Calculated properties

When TaNbN2 (P-6m2) is calculated with MACE-MPA-0 (machine-learned potential), the bulk modulus is 404 GPa.
When α-molybdenum(IV) telluride ((0001) in-plane biaxial strain of +2%) is calculated with LDA, the energy relative to the unstrained cell is 9.267 meV/atom and the mean in-plane stress, positive in tension is 3.132 GPa.
When Ni2InSb (Pmn21, orthorhombic) (+1% strain applied along the [100] axis) is calculated with PET-OMat-S (machine-learned potential), the volume is 17 Å³/atom.
When GaVC2 (P3m1, trigonal) ((0001) in-plane biaxial strain of +3.6%) is calculated with LDA, the density of states within about 0.2 eV of the Fermi level is 0.307 states/eV per atom.
When Ge3Si3N8 (P-6) is calculated with PBEsol (remark: doubtful: it includes the strain energy of another functional's geometry), the formation energy is -0.6 eV/atom.
When W2Co2CS (Pmn21, orthorhombic) (+2% strain applied along the [010] axis) is calculated with PBE, the lattice constant a is 3.846 Å, the lattice constant b is 5.344 Å, the lattice constant c is 6.684 Å, the density is 12.80 g/cm³, the mean distance to the nearest neighbour is 2.052 Å and the shortest distance from Co to its first shell of neighbours is 1.938 Å.
We ran EAM (force field) on Pt3Fe (Pm-3m, cubic) (fixed Ni3Fe cell) and found that its shear modulus (Hill average) is 63.08 GPa, its Young's modulus (Hill average) is 183.3 GPa, its elastic constant C11 is 670.0 GPa, its elastic constant C12 is 636.8 GPa, its elastic constant C44 is 140.5 GPa and its Poisson's ratio (Hill average) is 0.453.
We ran SevenNet-0 (machine-learned potential) on Sr2SbTaO6 (I4/m, tetragonal) and found that its volume is 15 Å³/atom.